First-principles data

MoMn3S4 (P-43m) by MACE-MPA-0 (machine-learned potential) -> formation energy -0.48 eV per atom